Simulation summary

1. InScAl2O6 (space group Cm): MACE-MPA-0+D3(BJ) (machine-learned potential) Hill shear modulus 65.20 GPa, Hill Young's modulus EH 168.0 GPa, ν (Hill average) 0.288, isotropic aggregate VP 6.835 km s⁻¹, polycrystalline shear wave velocity 3.727 km s⁻¹, θD^el 557.2 K